Computed values

Ba$_{3}$SrTa$_{2}$O$_{9}$ in P$\bar{3}$m1, (11$\bar{2}$0) in-plane biaxial strain of +0.8% | DFT-PBEsol (remark: doubtful) | hole mass (harmonic mean over directions) 1.764 m_e
B3PSb2 in P3m1, +2% biaxial strain in the (0001) plane | DFT-PBEsol | hole mass (harmonic mean over directions) 0.221 m_e | energy relative to the unstrained cell 11.04 meV/atom | mean in-plane stress, positive in tension 5.446 GPa
Li$_{2}$TaNbO$_{6}$ in R$\bar{3}$ | DFT-PBE | hole mass (harmonic mean over directions) 1.716 m_e
YAlBN$_{3}$ in P3m1 | rev-vdW-DF2 | hole mass (harmonic mean over directions) 2.293 m_e
CaBi$_{2}$SnO$_{6}$ in R$\bar{3}$, (0001) in-plane biaxial strain of +1.5% | DFT-PBE (remark: doubtful) | hole mass (harmonic mean over directions) 3.410 m_e
Na$_{2}$H$_{4}$NiSe$_{2}$O$_{10}$ in P$\bar{1}$, (100) in-plane biaxial strain of +1% | DFT-PBE (remark: doubtful: the differences between the cells may be largely numerical noise or rounding) | hole mass (harmonic mean over directions) 7.569 m_e
BaSrZrTiO$_{6}$ in Pmm2 | TASK (remark: doubtful) | hole mass (harmonic mean over directions) 1.389 m_e
2H-SiC in P63mc | DFT-PBE | hole mass (harmonic mean over directions) 0.713 m_e [experiment: SiC (6H, P63mc): hole mass 1 m_e (single overall value)]